{"formula": "gas-phase ion-pair dissociation e⁻ + WO2I → WO2⁺ + I⁻ + e⁻", "xc": "CCSD(T)//ωB97X-D3(BJ)", "remark": "not checked against measurements; some of this molecule's thresholds have a large triples correction", "thermodynamic energy threshold E_thr at 0 K [eV]": 9.10}